V2AlC MAX phase, neutral Al(V) center, pure-element reservoirs, 32-atom supercell
functional: GGA-PBEsol
formation energy: 1.57 eV